Calculated properties

When the band of the Ge-O stretch of OH bonded to Ge (3 modes per cell) at the reacting site before the step O-H* + Hf(NEtMe)4 → O-Hf(NEtMe)3* + HNEtMe on Ge(100)-(2×1), with one OH and one H on each dimer, and every OH on the same side of the row (1.3 nm² cell) is calculated with rev-vdW-DF2, the average length of the bonds undergoing the stretching vibration is 1.830 Å.
We ran HSE06 on r²SCAN geometries on a Zn atom (neighbours O at 1.93, 2.04 and 2.11 Å; H at 1.70 Å; nearest metal Zn at 2.73 Å; 1.7 Å from the defect) at an O vacancy holding one H (charge +1; as H on metal; the missing O was bonded to 1 In and 2 Zn; nearest metals Zn at 1.9 Å, In at 1.9 Å, Zn at 2.4 Å, In at 3.4 Å and In at 3.5 Å) in In-Zn-O in the amorphous phase (In:Zn at. ratio 2:1) (remark: such values missed their lab check; a learned potential made the glass) and found that its ⁶⁷Zn quadrupolar coupling constant C_Q is 20.1 MHz and its η (EFG) is 0.65.
When tetragonal (P4mm) KNbO3(001) sandwiched between short-circuited Au(001) electrodes (film 16 cation planes thick, bottom/top terminal layers NbO2/KO, fcc Au electrodes adopting the film's in-plane lattice parameter, abrupt, single-domain, polarization directed toward the upper interface) is calculated with r²SCAN+rVV10 (remark: not checked against measurements; sensitive to the k-mesh; a band edge is near the Fermi level in r2SCAN+rVV10, so carriers may spill into the film), the normal component of the electric field within the film (negative if directed against the polarisation) is 3.8 MV/cm.
When aqueous [Ir(C3H2O4)(H2O)4]⁺ (octahedral, singlet, ligand bound by 2 carboxyl O; ligand, in any protonation state: malonate) is calculated with B3LYP-D4/C-PCM with 12 explicit outer waters, the dav(Ir–O_carboxyl) is 2.029 Å, the mean Ir–O(water) bond distance is 2.071 Å, the total number of HBs donated to the outer solvating waters is 8 and the number of HOH···solute hydrogen bonds from the outer waters is 3.
When a surface Si atom (bonded to 2 Si and Ge, and to F of the adsorbate; 3.3 Å below the adsorbate-free surface's top heavy atom) beside reacted ClF3 (split into Cl (on Si) and 3 × F (on Si)) on Si0.5Ge0.5(100)-(2×1) with the dangling bond of every dimer atom saturated by one Cl (surface coverage 0.82 nm⁻²) is calculated with PBEsol ΔSCF on r²SCAN+rVV10 geometries (remark: one random arrangement of the alloy; other products may be lower), the Si 2p3/2 binding energy (referenced to the vacuum level of the adsorbate-free surface, calibrated to one measured line) is 106.25 eV and the Si 2p3/2 binding energy shift relative to the substrate peak is 0.89 eV.
We ran r²SCAN ΔSCF on r²SCAN+rVV10 geometries on a C atom (in C16H41N4Nb; bonded to 2 H, N and C; C-N 1.46 Å, C-C 1.53 Å; one of 5 alike) of reacted Nb(NtBu)(NEt2)3 (turned into C16H41N4Nb (with H2 from the slab, on O)) on SiO2(101) (α-cristobalite, single SiOH: 4.9 nm⁻²) (surface coverage 0.61 nm⁻²) (remark: not checked against measurements; other products may be lower) and found that its core-level C 1s binding-energy shift (relative to C bonded to 2 H, N and C in gaseous Nb(NtBu)(NEt2)3, a mean over 6 such atoms) is 0.75 eV, its initial-state part of the C 1s shift (relative to C bonded to 2 H, N and C in gaseous Nb(NtBu)(NEt2)3, a mean over 6 such atoms) is 1.30 eV and its final-state (screening) part of the C 1s shift (relative to C bonded to 2 H, N and C in gaseous Nb(NtBu)(NEt2)3, a mean over 6 such atoms) is -0.55 eV.
When a nearest-neighbor In_Ga–V_Ga pair in GaN (net magnetization 2 μB (q = -1), 1 μB (q = -2), metastable geometry for q = -2) is calculated with DD-r²SCAN (remark: such values missed their lab check), the vertical PL energy, conduction band electron captured by the defect at q = -1 is 0.89 eV, the vertical photoionization energy for electron emission from charge state -2 is 2.11 eV, the classical (Franck-Condon) emission energy for radiative hole capture at charge -2 is 1.58 eV and the vertical excitation energy from the VBM to the defect level, initial charge state -1 is 2.80 eV.
When an O atom (neighbours In at 2.09 Å (which has 6 O), In at 2.13 Å (6 O), In at 2.28 Å (6 O), Zn at 2.32 Å (4 O)) in amorphous In-Ga-Zn oxide (In:Ga:Zn = 2:1:3) (defect-free, quenched sample 6, 1 eV broadening, energy scale calibrated to ZnO's measured peak) is calculated with r²SCAN with a full core hole (remark: not checked against measurements; a learned potential made the glass), the peak absorption cross section at the oxygen K edge (1st peak out of 2) is 1.02 Mb and the peak absorption cross section at the oxygen K edge (2nd peak out of 2) is 0.78 Mb.
We ran r²SCAN molecular dynamics on the recoil ejection of H from the surface of H/Si(100)-(2×1) (1 H per dimer atom) + HF (1.7 nm⁻²) (one trajectory with 3.699 eV imparted along the outward normal to the topmost atom, H, held to the surface by 1 H-Si bond, 1.18 nm² surface cell at 0 K) and found that its backward pull on the H atom 2.14 fs into the trajectory is 2.96 eV/Å, its backward pull on the H atom 4.97 fs into the trajectory is 2.39 eV/Å, its backward pull on the H atom 9.26 fs into the trajectory is 0.77 eV/Å and its backward pull on the H atom 15.42 fs into the trajectory is 0.32 eV/Å.
We ran r2SCAN meta-GGA on bulk ZnTe (F-43m) in which 3.12% of the zinc sites are occupied by sodium (impurity density 5.6×10²⁰ cm⁻³) (without spin-orbit coupling, r2SCAN+rVV10 cell size and shape kept as before doping, periodically spaced neutral dopants) (remark: not checked against measurements) and found that its εv − εF for the undoped host with a jellium background at matched hole concentration is 0.160 eV.
When ZrO2 (polar orthorhombic Pca2₁) doped with Lu on 6.25% of the cation sublattice and charge-balanced by vacancies on 1.56% of O sites ((111)-oriented film at -2% epitaxial strain, biaxial, one Zr30Lu2O63 special quasirandom structure, uniform switching through the t-phase) is calculated with r²SCAN+rVV10, the average displacement of the anions with respect to the cations is 0.554 Å and the effective charge of an anion over its travel is -1.98 e.
We ran r2SCAN meta-GGA on an O atom (bonded to 1 Ga and 2 Zn at 1.83 to 2.00 Å) in amorphous indium gallium zinc oxide with an atomic ratio of In:Ga:Zn = 2:1:2 (undefected host, quenched structure no. 5) (remark: such values missed their lab check; a learned potential made the glass) and found that its ¹⁷O quadrupolar coupling constant C_Q is 2.19 MHz and its η (EFG) is 0.51.
When the vapor-phase ligand metathesis of SnH(CH3)3 with AlH3 giving SnH2(CH3)2 and AlH2(CH3) is calculated with CCSD(T)//ωB97X-D3(BJ) (remark: not checked against measurements), the molar reaction enthalpy ΔrH at T = 298 K is -14.2 kJ/mol.
We ran LAK on r²SCAN geometries on an O atom (bonded to 2 In and 2 Ga; 2.93 Å from the defect) at interstitial H (charge -1; as H on metal; nearest metals Ga at 1.5 Å, In at 2.3 Å, Ga at 3.4 Å, Ga at 3.7 Å and Zn at 3.8 Å) in amorphous indium gallium zinc oxide with an atomic ratio of In:Ga:Zn = 3:2:1 (remark: such values missed their lab check; a learned potential made the glass; usually not the lowest form at this charge; includes a lasting rearrangement of the glass) and found that its ¹⁷O quadrupolar coupling constant C_Q is 2.87 MHz.
We ran r²SCAN on r²SCAN+rVV10 geometries on a W atom (bonded to 4 N) of intact adsorbed W(NtBu)2(NMe2)2 on adsorbate-free Cu (111) facet (surface coverage 0.67 nm⁻²) and found that its W Bader charge (ground state) is 2.25 e, its final-state Bader charge of W, including the core-hole charge is 1.85 e and its number of electrons gained by the adsorbate on core-hole formation from Bader analysis, which overestimates the charge transfer is 0.93.
We ran r2SCAN meta-GGA on yttrium diffusing by the vacancy mechanism in V2N (P-31m, no. 162) (substituting for V, as a complex with a vacant V site) and found that its yttrium Bader net charge in the minimum-energy state is 1.53 e, its local magnetic moment on Y in the most stable configuration is 0 μB, its relaxation volume in the lowest-energy state is 3.0 Å^3, its nearest yttrium-nitrogen separation in the lowest-energy state is 2.43 Å and its nearest yttrium-vanadium separation in the lowest-energy state is 2.62 Å.